First-principles data

compound; space group; system; method; remark; result
ScTaC2; R-3m, No. 166; -; PBE; -; N(E) within ~0.4 eV of EF 0.154 states/eV per atom
rutile hafnium dioxide; P4_2/mnm, No. 136; neutral missing oxygen atom, O-rich environment, 24 atoms per supercell; MACE-MPA-0 (machine-learned potential); -; ΔEf 6.24 eV
Y3In2Ga3N8; Cm, No. 8; -; PBE0@PBE; -; calculated band gap 2.72 eV
TiTaRuCo; P4mm, No. 99; (110) slab, film thickness 8.6 Å; LDA; doubtful; WF 4.29 eV
Ru3Ga; P63/mmc; (0001) surface, 8.7 Å film; RPBE; doubtful: it includes the strain energy of another functional's geometry; surface formation energy 1.43 J m-2
SnCuO2; P4mm, No. 99; 2D sheet, thickness of 2 layers; optB86b-vdW+U; -; WF 5.48 eV
WMoB4; P-6m2, No. 187; vanadium at the tungsten position, 25% V-doped; PBE; -; N(E) within ~0.4 eV of EF 0.311 states/eV per atom
Si2CN4; Aea2, No. 41; (100) slab, film thickness 11.1 Å; PBE0@PBE; -; ionization potential 7.83 eV
cubic trilithium bismuthide; -; neutral missing bismuth atom, cell size N_atoms = 32; r2SCAN; -; "total spin moment per cell 0.998 μ_B; maximum local spin moment 0.021 μ_B"
SbNbS4; P-6m2; Br substituting for S (next to 3 Sb), 1 in 16; r²SCAN+D3(BJ)-ATM+SOC; doubtful: it includes the strain energy of another functional's geometry; ΔE_sub -0.98 eV
chalcopyrite silver aluminum disulfide; -; cadmium at the aluminum position, 1 in every 8 substituted; r2SCAN; -; "lattice parameter along the a axis 5.727 Å; cell parameter along the c axis 10.51 Å; mean distance between the dopant and its 4 nearest neighbours 2.509 Å; per-atom volume change ΔV/V0 1.794 %"
caesium chloride; -; slab cut parallel to the (110) plane, film thickness ~14 Å; PBE0+D3(BJ)-ATM; -; ionization potential 6.70 eV
InGaSe2; R3m, No. 160; neutral indium self-interstitial, (0001) biaxial strain ε = -1.6% (indexed on the ordered crystal's axes), 28 atoms per cell; PBE+D3(BJ); -; displacement d_max of the most displaced host atom 0.319 Å
tungsten telluride; -; niobium at the tungsten position in a sheet, 12.5% Nb-doped; PBE; -; N(E) within ~0.4 eV of EF 0.245 states/eV per atom
Zr3WMo2N6; R3, No. 146; -; PBE; doubtful: it includes the strain energy of another functional's geometry; ΔEf -1.07 eV/atom
WMoGe2Si2; C2/m, No. 12; -; PET-OMat-S (machine-learned potential); -; wavenumber of the lowest-lying optical phonon at the Brillouin zone centre (negative if imaginary) 135.6 1/cm
Ge4H; -; 2D sheet, Cl substituted for the outermost H atoms; PBE+D3(BJ); -; WF 5.95 eV
WSnO4; Cmmm; (100) surface, 6.8 Å film; PBEsol; -; surface formation energy 1.00 J m-2
Al; Fm-3m; (311) surface, 6.1 Å film; LDA; -; N(E) within ~0.2 eV of EF 0.363 states/eV per atom
AgTlTe; Pnma, No. 62; neutral missing tellurium atom, cell size N_atoms = 24; r2SCAN; doubtful; "mean outward displacement of first-shell atoms from the defect site -0.858 Å; displacement d_max of the most displaced host atom 2.713 Å"
Li4NiPdAs4; C2/m, No. 12; (100) slab, film thickness 12.6 Å; PBEsol; -; "mean nearest-neighbor separation 2.513 Å; separation of the film's two opposite outermost atomic planes 10.80 Å; min. internuclear distance 2.371 Å"
hcp metallic rhodium; P6_3/mmc, No. 194; (11-20) slab, film thickness 5.5 Å; rev-vdW-DF2; -; N(E) within ~0.2 eV of EF 2.060 states/eV per atom
Cd2SeTe; P3m1, No. 156; (11-20) slab, film thickness 6.8 Å; PBE; -; ionization potential 5.62 eV
Al2AsP; P3m1, No. 156; (11-20) slab, film thickness 11.9 Å; PBE; -; surface formation energy 0.70 J m-2
SiGe; C2/c; (001) surface, 9.6 Å film, hydrogen-capped; r²SCAN+rVV10; doubtful: it includes the strain energy of another functional's geometry; surface formation energy with respect to the bulk and H2 molecules 0.313 J m-2
thortveitite-type Cd2As2O7; C2/m; (110) surface, 16.7 Å film; PBE0@PBE; -; ionization potential 8.97 eV
In2GaPAs2; Imm2, No. 44; -; PBE; doubtful; "polycrystalline shear modulus in the Voigt-Reuss-Hill approximation 30.87 GPa; polycrystalline Young's modulus (Hill) 78.10 GPa; Poisson's ratio from the Hill-averaged bulk and shear moduli 0.265; hardness (Vickers, empirical estimate) 4.661 GPa; polycrystalline longitudinal sound velocity 4.384 km/s; polycrystalline transverse sound velocity 2.479 km/s"
Mg6SeTe5; P3m1; -; MACE-MPA-0 (machine-learned potential); -; ΔEf -0.95 eV/atom
YAl4N5; Immm, No. 71; -; mBJ; -; calculated band gap 2.54 eV
LiAlO2; P41212; (001) surface, 6.3 Å film; HSE06@PBE; -; calculated minimum direct band gap 5.466 eV
ZrHfN2; P4/mmm, No. 123; -; BLYP; -; "N(E) within ~0.2 eV of EF 0.305 states/eV per atom; Fermi velocity averaged over the Fermi surface 10.33 10⁵ m/s"
Al3GaN4; P3m1, No. 156; silicon at the gallium position (site 1 of 2), 25% Si-doped; PBE; doubtful; "total spin moment per cell 0.130 μ_B; maximum local spin moment 0.022 μ_B"